r2SCAN meta-GGA gives the 197Au Mössbauer spectrum of Au2TiAl [Fm-3m] a ΔEQ(Au) of 0.00 mm/s.
r2SCAN meta-GGA gives the 197Au Mössbauer spectrum of Li2AuBi [F-43m] a ΔEQ(Au) of 0.00 mm/s.
r2SCAN meta-GGA gives recoil-free γ-ray resonance absorption by gold-197 in LaYAuZn [F-43m] a ΔEQ(Au) of 0.00 mm/s.